Task: estimate the r2SCAN+rVV10 on r2SCAN geometries result for cleavage fracture on a (100) plane decorated with W_Ti substitutional defects in TiN in Fm$\bar{3}$m (W coverage 2.79 nm⁻², i.e. 1 per 4 surface primitive cells, neutral supercell, 2.12 Å interplanar spacing at the cut, both fracture faces terminated by Ti and N) (remark: not checked against measurements).
Answer: relaxed ΔW$_{sep}$ per W atom (bulk-to-surface E$_{seg}$, negative if embrittling) -0.12 eV, relative shift of the relaxed separation work from the pure-crystal value -1.5 % and relaxed cleavage energy (sum over both faces) 3.52 J/m²